Calculated properties

| crystal | space group | system | theory | remark | strain normal to the plane (at 4% biaxial strain) [%] | strain normal to the plane (at 6% biaxial strain) [%] | strain normal to the plane (at 8% biaxial strain) [%] | strain normal to the plane (at 10% biaxial strain) [%] | strain normal to the plane (at 12% biaxial strain) [%] | strain normal to the plane (at 14% biaxial strain) [%] |
|---|---|---|---|---|---|---|---|---|---|---|
| Ru | Fm-3m, #225 | biaxial tension, εxx = εyy, σzz = 0, z ⊥ (110) | r2SCAN meta-GGA | past the first instability in r2SCAN | -2.0 | -2.9 | -3.7 | -4.6 | -5.5 | -6.5 |